DFT results

Formula  Space group  Functional  Bulk modulus [GPa]
Ru₂Ta₃  #12  r2SCAN  257
Nb₂Ti  #11  r²SCAN+rVV10  155
KTeTl  #62  r²SCAN+rVV10  18
Ba₇Cd₂Hf₄O₂₁Zn₄  #119  r2SCAN  89